HSE06-D3(BJ)//r2SCAN+rVV10 gives the etch step (*O)3SiCl + HF(g) → (*O)2SiClF + *OH (HF breaking the Si-O back bond) on α-cristobalite SiO2(101) with a surface Cl concentration of 4.9 × 10¹⁴ atoms/cm² (lateral cell size: 1.63 nm²) a calculated initial thin-slab band gap including surface states of 7.76 eV, an E_HOMO − E_vac of the slab before reaction of -9.27 eV, a pre-reaction lowest unoccupied energy level of the slab with respect to vacuum of -1.51 eV, a calculated electronic gap of the thin slab model at the TS geometry, counting surface states of 7.24 eV and a calculated energy gap E_g of the thin slab with its surface states after reaction, before product desorption of 7.62 eV.
r2SCAN+rVV10 predicts that the reaction Si-H* + WCl5 → Si-WCl4* + HCl (ligand exchange on a hydrogen-ended surface) on H:Si(100)-2×1 with both atoms of every dimer singly terminated (computational cell spanning 1.18 nm^2) (remark: its k-points omit Γ, so the gap may be too wide) has a calculated band gap of the thin slab before the reaction step (surface states included) of 1.69 eV, a calculated E_gap (thin slab, incl. surface states, TS) of 0.47 eV and a calculated band gap of the thin slab after the reaction step (surface states included, any gas-phase product removed) of 0.65 eV.